Calculated properties

In experiments on Sr2FeMoO6 (double perovskite, P4/mmm), the density is 5714 kg/m³. At the r²SCAN level, strontium ferromolybdate [P4/mmm] (P4/mmm ordering, 67% unlike pairs) (remark: doubtful) shows a D<sub>calc</sub> of 5.673 g/cm³ and an average nearest-neighbor distance of 2.113 Å.

According to r²SCAN, In6N3PAs2 [P3m1] (P3m1 order with 8% unlike pairs) has a D<sub>calc</sub> of 5.983 g/cm³, an average nearest-neighbor distance of 2.305 Å, a cell parameter a of 3.886 Å and a length of lattice vector c of 38.70 Å.

Experimentally, SiTe2 (phase not stated) has a density of 4.39 g/cm³. At the r2SCAN+rVV10 level, SiTe2 [Pa-3] shows a D<sub>calc</sub> of 6.088 g/cm³, an average nearest-neighbor distance of 2.775 Å, a cell parameter a of 6.761 Å and a closest interatomic contact involving silicon of 2.775 Å.

According to rev-vdW-DF2, NaPb<sub>2</sub>F<sub>5</sub> [I4/mmm] has a D<sub>calc</sub> of 6.347 g/cm³, an average nearest-neighbor distance of 2.366 Å, a cell parameter a of 4.557 Å and a ⟨d⟩ from the Na site to its 12 NNs of 2.937 Å.

At the r²SCAN level, HfPtCuIn [P4<sub>2</sub>22] shows a D<sub>calc</sub> of 13.06 g/cm³, an average nearest-neighbor distance of 2.769 Å, a cell parameter a of 6.572 Å and a length of lattice vector c of 6.499 Å.

At the r²SCAN level, Pb4Sn3Te7 [R3m] shows a D<sub>calc</sub> of 7.290 g/cm³, an average nearest-neighbor distance of 3.219 Å, a cell parameter a of 4.571 Å, a length of lattice vector c of 78.49 Å and a ⟨d⟩ from the Te site to its 6 NNs of 3.234 Å.

At the r²SCAN level, magnesium manganite [R3m] (remark: not the ground state) shows a D<sub>calc</sub> of 4.415 g/cm³, an average nearest-neighbor distance of 1.968 Å, a cell parameter a of 5.964 Å, a length of lattice vector c of 14.52 Å and a d<sub>avg</sub> (Mn site to first-shell neighbours) of 1.995 Å.

According to r²SCAN, CaPt4O8 [R-3m] has a D<sub>calc</sub> of 8.292 g/cm³, an average nearest-neighbor distance of 2.089 Å, a cell parameter a of 6.372 Å, a length of lattice vector c of 16.21 Å and a ⟨d⟩ from the Pt site to its 6 NNs of 2.090 Å.

At the r2SCAN+D3(BJ) level, Na<sub>2</sub>La<sub>2</sub>SbCl<sub>5</sub> [I4/mmm] shows a D<sub>calc</sub> of 3.064 g/cm³, an average nearest-neighbor distance of 2.882 Å, a cell parameter a of 6.140 Å, a length of lattice vector c of 17.90 Å and a ⟨d⟩ from the Sb site to its 6 NNs of 3.114 Å.

According to GGA-PBEsol, Au<sub>3</sub>AlSbBi [P2<sub>1</sub>/m] has a D<sub>calc</sub> of 12.23 g/cm³, an average nearest-neighbor distance of 2.688 Å, a cell parameter a of 7.008 Å, a b of 4.163 Å, a length of lattice vector c of 8.933 Å and a conventional-cell β of 98.81 degrees.

According to r²SCAN, L12 VPd<sub>3</sub> (-0.5% isotropic strain within the (001) plane) has a D<sub>calc</sub> of 10.61 g/cm³, an average nearest-neighbor distance of 2.728 Å, a minimum first-shell distance around V of 2.728 Å and a largest V–ligand distance in the first coordination shell of 2.741 Å.

According to GGA-PBEsol, Ge<sub>2</sub>Hg<sub>2</sub>S<sub>3</sub>Te [Cm] has a D<sub>calc</sub> of 7.129 g/cm³, an average nearest-neighbor distance of 2.514 Å, a cell parameter a of 13.17 Å, a b of 3.972 Å, a length of lattice vector c of 7.042 Å and a conventional-cell β of 103.2 degrees.

According to r2SCAN+rVV10, FeNiCl<sub>6</sub> [P-31m] has a D<sub>calc</sub> of 3.054 g/cm³, an average nearest-neighbor distance of 2.314 Å, a cell parameter a of 5.971 Å, a length of lattice vector c of 5.763 Å and a ⟨d⟩ from the Fe site to its 6 NNs of 2.358 Å.

At the r²SCAN level, Zr<sub>6</sub>AlSi [P-6m2] shows a D<sub>calc</sub> of 6.106 g/cm³, an average nearest-neighbor distance of 2.986 Å, a cell parameter a of 6.147 Å, a length of lattice vector c of 5.007 Å and a ⟨d⟩ from the Al site to its 12 NNs of 3.058 Å.

According to r²SCAN, RuCo<sub>4</sub>NiIn<sub>2</sub> [R-3m] has a D<sub>calc</sub> of 9.653 g/cm³, an average nearest-neighbor distance of 2.572 Å, a cell parameter a of 4.238 Å, a length of lattice vector c of 20.74 Å and a ⟨d⟩ from the In site to its 14 NNs of 2.766 Å.

At the HSE level, InAl<sub>3</sub>P<sub>2</sub>As<sub>2</sub> [Cmm2] shows a D<sub>calc</sub> of 3.707 g/cm³, an average nearest-neighbor distance of 2.427 Å, a cell parameter a of 8.011 Å, a b of 8.033 Å, a length of lattice vector c of 5.675 Å and a ⟨d⟩ from the In site to its 4 NNs of 2.561 Å.

At the r²SCAN level, La2Ta2C3 [C2/m] shows a D<sub>calc</sub> of 9.102 g/cm³, an average nearest-neighbor distance of 2.292 Å, a cell parameter a of 12.76 Å, a b of 3.493 Å, a length of lattice vector c of 6.086 Å and a conventional-cell β of 114.6 degrees.

According to r²SCAN, Al4B3Sb7 [Imm2] has a D<sub>calc</sub> of 4.840 g/cm³, an average nearest-neighbor distance of 2.422 Å, a cell parameter a of 4.057 Å, a b of 28.44 Å, a length of lattice vector c of 5.903 Å and a d<sub>avg</sub> (Sb site to first-shell neighbours) of 2.454 Å.

According to GGA-PBEsol, ordered Mg<sub>0.25</sub>Cd<sub>0.75</sub>Te [P-43m] has a D<sub>calc</sub> of 5.314 g/cm³, an average nearest-neighbor distance of 2.798 Å, a cell parameter a of 6.483 Å and a ⟨d⟩ from the Cd site to its 4 NNs of 2.814 Å.

At the r2SCAN+D3(BJ) level, LuZnPTe [R-3m] shows a D<sub>calc</sub> of 6.875 g/cm³, an average nearest-neighbor distance of 2.663 Å, a cell parameter a of 4.052 Å, a length of lattice vector c of 40.65 Å and a ⟨d⟩ from the Lu site to its 6 NNs of 2.911 Å.

At the r²SCAN level, CdMgSeTe [Pmn2<sub>1</sub>] shows a D<sub>calc</sub> of 4.662 g/cm³, an average nearest-neighbor distance of 2.661 Å, a cell parameter a of 4.431 Å, a b of 8.890 Å, a length of lattice vector c of 6.210 Å and a ⟨d⟩ from the Cd site to its 4 NNs of 2.781 Å.

At the r²SCAN level, TaCu2 [Immm] shows a D<sub>calc</sub> of 12.40 g/cm³, an average nearest-neighbor distance of 2.595 Å, a cell parameter a of 2.660 Å, a b of 3.946 Å, a length of lattice vector c of 7.858 Å and a ⟨d⟩ from the Cu site to its 12 NNs of 2.689 Å.

At the r²SCAN level, Cs<sub>2</sub>RbRhO<sub>6</sub> [Fm-3m] (+1% isotropic strain within the (001) plane) shows a D<sub>calc</sub> of 4.691 g/cm³, an average nearest-neighbor distance of 2.225 Å, a minimum first-shell distance around Rb of 2.709 Å, a largest Rb–ligand distance in the first coordination shell of 2.764 Å and an out-of-plane strain normal to (001) of -0.332 %.

According to r²SCAN, Ta<sub>4</sub>Ti<sub>3</sub>W [P4/mmm] has a D<sub>calc</sub> of 12.56 g/cm³, an average nearest-neighbor distance of 2.809 Å, a cell parameter a of 3.234 Å, a length of lattice vector c of 13.29 Å and a ⟨d⟩ from the Ti site to its 8 NNs of 2.844 Å.

At the GGA-PBEsol level, Li2V2Se3S [P3m1] shows a D<sub>calc</sub> of 5.035 g/cm³, an average nearest-neighbor distance of 2.478 Å, a cell parameter a of 3.330 Å, a length of lattice vector c of 13.22 Å and a ⟨d⟩ from the V site to its 6 NNs of 2.455 Å.

At the r²SCAN level, La<sub>3</sub>Pd<sub>4</sub>Ag<sub>4</sub> [Immm] shows a D<sub>calc</sub> of 8.743 g/cm³, an average nearest-neighbor distance of 2.815 Å, a cell parameter a of 4.270 Å, a b of 7.660 Å, a length of lattice vector c of 14.79 Å and a ⟨d⟩ from the Ag site to its 10 NNs of 3.021 Å.

At the HSE level, Zn<sub>3</sub>MgSeSTe<sub>2</sub> [#8] shows a D<sub>calc</sub> of 4.694 g/cm³, an average nearest-neighbor distance of 2.481 Å, a cell parameter a of 13.86 Å, a b of 4.202 Å, a length of lattice vector c of 7.237 Å and a conventional-cell β of 100.1 degrees.

According to GGA-PBEsol, Mn2Co3Au3 [Pmmm] has a D<sub>calc</sub> of 13.51 g/cm³, an average nearest-neighbor distance of 2.610 Å, a cell parameter a of 3.789 Å, a b of 3.794 Å, a length of lattice vector c of 7.503 Å and a ⟨d⟩ from the Co site to its 12 NNs of 2.656 Å.

At the HSE level, RbCuF<sub>6</sub> [R-3m] shows a D<sub>calc</sub> of 3.387 g/cm³, an average nearest-neighbor distance of 1.923 Å, a cell parameter a of 7.730 Å, a length of lattice vector c of 7.476 Å and a ⟨d⟩ from the Cu site to its 6 NNs of 1.763 Å.

At the HSE level, LiZn<sub>2</sub>ScO<sub>4</sub> [Ama2] shows a D<sub>calc</sub> of 4.209 g/cm³, an average nearest-neighbor distance of 1.963 Å, a cell parameter a of 6.532 Å, a b of 6.540 Å and a length of lattice vector c of 9.112 Å.

At the r2SCAN+D3(BJ) level, HfPtSnS<sub>6</sub> [Cm] shows a D<sub>calc</sub> of 5.921 g/cm³, an average nearest-neighbor distance of 2.456 Å, a cell parameter a of 13.38 Å, a b of 3.603 Å, a length of lattice vector c of 8.250 Å and a conventional-cell β of 105.0 degrees.

According to r²SCAN, YGeTaO<sub>6</sub> [P-31c] has a D<sub>calc</sub> of 6.641 g/cm³, an average nearest-neighbor distance of 1.957 Å, a cell parameter a of 5.105 Å, a length of lattice vector c of 9.715 Å and a ⟨d⟩ from the Ge site to its 6 NNs of 1.903 Å.